NbN (P-6m2), Cl interstitial (Cl_i), most stable site, Cl takes a site of N and pushes that atom out, Cl next to 6 Nb and 9 N, host N displaced off the lattice sites by DFT-r2SCAN -> shortest Cl-Nb distance 2.38 Å, shortest Cl-N distance 2.94 Å, distance of Cl from the nearest ideal N site (a vacated one) 0.04 Å
In-Ga-Zn oxide (amorphous, 1:3:6 metal atomic ratio), O atom (bonded to 1 In, 1 Ga and 2 Zn at 1.92 to 2.23 Å), defect-free, quenched sample 5 by LAK on r2SCAN geometries (remark: such values missed their lab check; a learned potential made the glass) -> quadrupole coupling C_Q of ¹⁷O 2.99 MHz
Ge-Ge bond-breaking attack of OH⁻(aq) on the GeH2(GeH3)-GeH3 cluster model of germanium, no further explicit waters, etchant at 1 mol/L, associative path by B3LYP-D4/C-PCM (remark: this method missed its lab check; with so few waters the barrier may be far off; ωB97M-V's barriers for Ge and SiGe are far above those from measured etch rates) -> Gibbs energy rise at 25 °C (between the two points that set ωB97M-V's barrier) 71.8 kJ/mol
aqueous conversion of [La(C2H3O2)(OH)(H2O)7]⁺ (capped square antiprismatic, singlet, ligand bound by 1 carboxyl O) to [La(C2H3O2)(OH)(H2O)6]⁺ (dodecahedral, singlet, ligand bound by 1 carboxyl O), balanced by liquid water; ligand, in any protonation state: acetate by PBE0-D3(BJ)/SMD//B3LYP-D4 with no outer waters (remark: not checked against measurements) -> standard Gibbs energy change at 25 °C -3.3 kJ/mol
additional iridium atom in an a-C:H matrix with 36 atomic percent hydrogen, charge +1, mean over cells' lowest sites by DFT-r2SCAN (remark: the glass is a bond-switching model; charge or spin leaves the guest in some cells) -> Bader charge of Ir 0.43 e, net spin moment 0.0 μB
bixbyite In2O3 (Ia-3), N–H defect pair (N_O–H_i), net spin 1 μB at charge +1 and 0 μB at charge 0, in a metastable form at charge +1 by HISS (remark: one charge is never the lowest (negative U); such barriers missed their lab check, and real ones can be far lower) -> classical capture barrier from the configuration-coordinate curves (electron capture at charge +1) 0.21 eV, Marcus capture barrier (electron capture at charge +1) 0.33 eV
amorphous gallium zinc oxide with an atomic Ga:Zn ratio of 2:1, O atom (neighbours Ga at 1.80 Å (which has 4 O), Ga at 1.89 Å (3 O), Zn at 1.93 Å (4 O); 2.68 Å from the defect) at interstitial H (charge -1; as H on metal; nearest metals Ga at 1.6 Å, Ga at 3.3 Å, Ga at 3.4 Å, Ga at 3.5 Å and Ga at 3.5 Å) by r2SCAN ΔSCF (remark: not checked against measurements; a learned potential made the glass; usually not the lowest form at this charge; without the cell's charged background, about 0.2 eV higher per unit of positive charge) -> core-level O 1s binding-energy shift (relative to its element's mean in the defect-free film) 0.07 eV
protonolysis reaction Ga(CH3)3 + (CH3)3CNH2 → Ga((CH3)3CNH)(CH3)2 + CH4 in the gas phase by transition-state theory with Eckart tunneling on ωB97M-V//ωB97X-D3(BJ) (remark: this method missed its lab check on rates) -> log10 of the rate constant in cm³ molecule⁻¹ s⁻¹ (100 °C, high-pressure limit) -23.5, log10 of the rate constant in cm³ molecule⁻¹ s⁻¹ (200 °C, high-pressure limit) -21.9, log10 of the rate constant in cm³ molecule⁻¹ s⁻¹ (300 °C, high-pressure limit) -20.7, log10 of the rate constant in cm³ molecule⁻¹ s⁻¹ (400 °C, high-pressure limit) -19.8
In-Ga-Zn oxide (amorphous, 3:2:1 metal atomic ratio), O atom (bonded to 3 In and 1 Ga at 1.82 to 2.52 Å), defect-free, quenched sample 4 by LAK on r2SCAN geometries (remark: such values missed their lab check; a learned potential made the glass) -> quadrupole coupling C_Q of ¹⁷O 3.35 MHz
one N atom replacing one O atom in a-InGaZnO4, at an O site originally bonded to Ga at 1.92 Å, Zn at 2.00 Å, Ga at 2.11 Å, In at 2.25 Å by DFT-HSE06 (remark: a learned potential made the glass; not checked against measurements, and a related check on crystals missed; one site in one model; includes a lasting rearrangement of the glass) -> reaction energy of filling the O vacancy (negative if favourable) (from ½N2, charge 0 when empty and -1 when filled, Fermi level at the conduction band minimum) -0.62 eV, reaction energy of filling the O vacancy (negative if favourable) (from ½N2, charge +2 when empty and -1 when filled, Fermi level at the conduction band minimum) -0.26 eV
the reactant complex of the gas-phase ligand exchange TaH3F2 + AlH3 → TaH4F + AlH2F, singlet by ωB97X-D3(BJ) -> Ta-F distance (bond that the reaction breaks) 1.86 Å, Ta-F Mayer bond order (bond that the reaction breaks) 1.07, Al-H distance (bond that the reaction breaks) 1.70 Å, Al-H Mayer bond order (bond that the reaction breaks) 0.44, Ta-H distance (bond that the reaction forms) 1.92 Å, Ta-H Mayer bond order (bond that the reaction forms) 0.50
amorphous indium zinc oxide with an atomic In:Zn ratio of 1:5, Zn atom (bonded to 4 O; 3.99 Å from the defect) at interstitial H (charge -1; as H on metal; nearest metals Zn at 1.6 Å, In at 1.9 Å, Zn at 2.2 Å, Zn at 3.1 Å and In at 3.2 Å) by HSE06 on r2SCAN geometries (remark: such values missed their lab check; a learned potential made the glass; usually not the lowest form at this charge; includes a lasting rearrangement of the glass) -> quadrupole coupling C_Q of ⁶⁷Zn 23.8 MHz
wet chemical oxidation of the Ga-N bond in GaN (cluster model GaCl2(H2O)-NH2) by aqueous Br2, 3 further explicit waters, etchant at 1 mol/L, multistep oxidation by ωB97M-V/C-PCM//B3LYP-D4 (remark: this method missed its lab check; a lower path may exist; rough, as its top isn't a saddle; the metal has fewer neighbors than in many solids, so may react far more easily than its film; the metal may hold too few waters; ωB97M-V's barriers on metals are below measured ones) -> Gibbs energy barrier at 25 °C (largest rise from the reactants or any minimum reached first) 83.7 kJ/mol, log10 of the Eyring rate per bond in s⁻¹ (25 °C, 1 mol/L of etchant) -1.9
missing Si atom near the SiO2/4H-SiC(1-100) interface, 2.8 Å into the 4H-SiC from interface 1, at a site bonded to 4 C by DFT-HSE06 (remark: one site in one model; this method missed its lab check) -> effective correlation energy U (charge -2) 0.62 eV, effective correlation energy U (charge -3) 0.63 eV
hydroxylated rutile SnO2(110), with 4.7 terminal OH and 4.7 bridging OH per nm², O atom (in HO2; bonded to O, and to Sn of the surface; accepting an H bond from O) of the adsorbed product of the step OH* + H2O2 → OOH* + H2O, coverage 0.78 per nm² by r2SCAN+rVV10 (remark: the product may have lower forms) -> bond length O-O 1.45 Å, bond length O-Sn (to the surface) 2.05 Å, hydrogen-bond length from H to its acceptor (accepted from O) 2.24 Å, height above the adsorbate-free surface's top heavy atom 0.1 Å
bare Mo(110), band of the antisymmetric deformation of CH3 bonded to C (2 modes per cell) at the reacting site after the step Pt(MeCp)Me3 → Pt(MeCp)Me2* + Me*, 1.1 nm² cell by rev-vdW-DF2 (remark: such values missed their lab check in r2SCAN+rVV10; other bonds also changed, which the equation doesn't show; the product may have lower forms) -> harmonic wavenumber (intensity-weighted mean) 1419 cm-1
amorphous indium zinc oxide with an atomic In:Zn ratio of 1:1, In atom (bonded to 5 O; to 6 O without the defect; 2.68 Å from the defect) at an O vacancy (charge +2; the missing O was bonded to 3 In and 1 Zn; nearest metals Zn at 1.8 Å, In at 2.5 Å, In at 2.7 Å, In at 2.7 Å and Zn at 3.0 Å) by DFT-r2SCAN (remark: not checked against measurements; a learned potential made the glass; includes a lasting rearrangement of the glass; without the cell's charged background, about 0.2 eV higher per unit of positive charge; with the core hole its sign may differ) -> initial-state In 1s binding-energy shift (relative to its element's mean in the defect-free film) 0.13 eV, initial-state In 1s binding-energy shift (relative to the same atom without the defect) 0.00 eV
gaseous Ni(Me-amd)2, Me-amd: N,N'-dimethylacetamidinate by PBE0-D3(BJ)//ωB97X-D3(BJ) -> energy of the triplet relative to the singlet 18.0 kJ/mol
hydroxylated monoclinic HfO2(-111), with 2.3 terminal OH, 2.3 bridging OH and 2.3 H2O per nm², reaction O-H* + InMe3 → O-InMe2* + CH4 (first ligand exchange), 1.31 nm² cell by HSE06-D3(BJ)//r2SCAN+rVV10 (remark: r2SCAN+rVV10 missed its lab check on barriers) -> transition-state energy (relative to the separated reactants) -0.46 eV, reverse barrier (from the adsorbed products) 2.00 eV
Al vacancy near the interface of Si3N4 deposited on the polar faces of Al0.25Ga0.75N, 3.9 Å into the Al0.25Ga0.75N from interface 2, the N face, (000-1), of Al0.25Ga0.75N against Si3N4, at a site bonded to 4 N by DFT-HSE06 (remark: one site in one model) -> net spin moment (charge state -2) 1 μB, shortest distance across the vacancy, N-N (charge state -2) 3.44 Å, largest Hirshfeld spin of one atom, on N (charge state -2) 0.74 μB
In-Ga-Zn oxide (amorphous, 2:1:3 metal atomic ratio), O atom (neighbours Ga at 1.84 Å (which has 4 O), Zn at 2.00 Å (4 O), In at 2.14 Å (6 O), In at 2.36 Å (6 O)), defect-free, quenched sample 5 by LAK ΔSCF on r2SCAN geometries (remark: not checked against measurements; a learned potential made the glass) -> core-level O 1s binding-energy shift (relative to its element's mean in the defect-free film) 0.32 eV
3C-SiC, substitutional Fe impurity at the Si site (Fe_Si), 3C polytype, charge +1, spin 1/2, about D2d symmetry, nucleus: Si with 4 C at 1.88 to 1.91 Å, 3.1 Å from the atom with the most spin, mean of 8 alike by DFT-HSE06 (remark: the ground state is unsure; may be spin-contaminated) -> net spin on the atom (in its Voronoi cell) 0.002 electrons, net s spin on the atom (in its PAW sphere) 0.001 electrons, net p spin on the atom (in its PAW sphere) 0.002 electrons, net d spin on the atom (in its PAW sphere) -0.002 electrons
HfZrO4 (Pc), N–Ta defect pair (N_O–Ta_Hf), polar orthorhombic phase, Hf and Zr in alternate (001) planes, charge -1, spin 1/2, on the O site with 2 Hf and 2 Zr at a mean 2.19 Å, about C1 symmetry, nucleus: Zr with 7 O at 2.04 to 2.25 Å, 3.46 Å from the atom with the most spin by DFT-HSE06 (remark: hardly checked against measurements for such a metal; the isotropic part lacks core polarization) -> axial ⁹¹Zr hyperfine coupling b (A∥ = a + 2b) 0.54 MHz
short-circuited SrRuO3/PbTiO3/SrRuO3 (001) capacitor with a tetragonal P4mm film and RuO2-terminated electrodes, 17 cation planes thick, ending in PbO, cubic perovskite SrRuO3 strained to fit the film, abrupt single-domain model, with Ca in place of all the outermost cations at its top interface, polarized away from the top interface by r2SCAN+rVV10 (remark: not checked against measurements; sensitive to spin; a band edge is near the Fermi level in r2SCAN+rVV10, so carriers may spill into the film) -> electric displacement field in the film's middle 59.8 μC/cm²
V at the Cu(111)/TaN(0001) coincidence interface with Ta-terminated WC-type TaN, one solute atom per 0.66 nm², matched at 4:3 surface cells, rotated by 30°, TaN strained by -0.6% and -0.6% by DFT-r2SCAN (remark: not checked against measurements; an idealized interface, with no sites tried inside the TaN) -> segregation energy from a substitutional site in bulk Cu (negative if bound) (most stable site) -0.50 eV
wurtzite AlN (P63mc), Li on Al's site next to Ti on Al's site, charge +1, spin 1, about C1 symmetry, nucleus: N with 3 Al at 1.89 to 1.92 Å and 1 Li at 2.16 Å, with the most spin by DFT-HSE06 (remark: the ground state is unsure) -> net p spin on the atom (in its PAW sphere) 0.494 electrons
intermediate minimum on the potential energy surface for the gas-phase ligand exchange TaHF4 + BH3 → TaH2F3 + BH2F, singlet, with both the old and the new bonds by ωB97M-V//ωB97X-D3(BJ) (remark: not checked against measurements) -> enthalpy at 298 K relative to the separated reactants -58.0 kJ/mol
WOF4* + Si* → WOF3* + SiF* at the Si-terminated (112) facet of tetragonal WSi2 with 14.5 Si per nm² already preadsorbed, 1.24 nm² cell by harmonic transition-state theory on RPBE//rev-vdW-DF2 (remark: an adsorbed state may be short-lived; the surface itself rearranges; the layer rearranges into a higher form than its reference, and a lower one may exist; the search may have missed a lower arrangement of the layer; may be too fast, as any rise to the separated fragments isn't counted) -> log10 of the forward rate constant in s⁻¹ (200 °C, per site at unit coverages) 2.8, log10 of the forward rate constant in s⁻¹ (300 °C, per site at unit coverages) 4.5, log10 of the forward rate constant in s⁻¹ (400 °C, per site at unit coverages) 5.8
wurtzite GaN (P63mc), As on N's site next to As on N's site, net spin 0 μB at charge +2 and 1 μB at charge +1 by DFT-HSE06 (remark: such energies were too low in their lab check) -> vertical emission energy if radiative (electron capture at charge +2) 1.08 eV, vertical photoionization energy (electron release from charge +1) 2.90 eV, vertical emission energy if radiative (hole capture at charge +1) 0.31 eV, vertical photoionization energy (hole release from charge +2) 2.13 eV
cubic BAs, substitutional Ti impurity at the B site (Ti_B), net spin 1 μB at charge 0 and 2 μB at charge -1 by DFT-r2SCAN (remark: this method missed its lab check) -> transition level above valence band (0/-1) 1.05 eV, transition level below conduction band (0/-1) 0.33 eV
t-HfO2:Gd (P42/nmc) with 6.25% Gd on the cation sublattice and 1.56% charge-compensating V_O on the O sublattice, clamped to the polar phase's (111) plane at +1% biaxial strain, in its own lowest orientation, one quasi-random Hf30Gd2O63 cell by HSE06 on r2SCAN+rVV10 geometries (remark: not checked against measurements; the tetragonal cell is distorted, and is tetragonal only on average; 4f levels left out) -> highest filled level relative to the polar Pca21 film's (aligned at the anions) 0.01 eV, lowest empty level relative to the polar Pca21 film's (aligned at the anions) 1.06 eV
amorphous SiO2 of ordinary density, built by bond switching, reaction Si-O + HBr → Si-Br + H-O of one molecule with one Si-O bond, at one 1.6 Å bond picked as typical, with the attacked Si bonded to 4 O, and the leaving O to 2 Si at an angle of 147° to the bond by transition-state theory on r2SCAN+rVV10 (remark: not checked against measurements; the glass is a bond-switching model; may be several orders of magnitude too high; the highest of 3 saddles; the attacked bond doesn't fully break; a higher saddle may lie on the way; no tunnelling or back reaction) -> log10 of the rate constant in s⁻¹ (once the molecule is beside the bond, 25 °C) -21.7, log10 of the rate per bond in s⁻¹ (in equilibrium with the gas at 1 bar, 25 °C) -30.1